Calculated properties

r²SCAN predicts that Al4In2PSb5 (Aem2) has an E_f of -0.28 eV/atom. HSE gives orthorhombic Mg2ZnNiO4 (Cmmm, no. 65) (remark: not the ground state) a B0 of 183 GPa.